According to HSE06 on r2SCAN geometries, an H atom (neighbours Zn at 1.72 Å (which has 3 O), In at 1.93 Å (4 O); nearest O at 2.87 and 2.87 Å) at an O vacancy holding two H (charge 0; as two H on metals; the missing O was bonded to 2 In and 2 Zn; nearest metals Zn at 2.1 Å, In at 2.2 Å, Zn at 2.6 Å, In at 3.2 Å and Ga at 3.4 Å) in low-density non-crystalline InGaZnO$_{4}$ (mass density 5.24 g/cm³) (remark: such values missed their lab check, which had only other elements; a learned potential made the glass; includes a lasting rearrangement of the glass) has a quadrupole coupling C_Q of ²H of 0.061 MHz and a field-gradient asymmetry η of 0.20.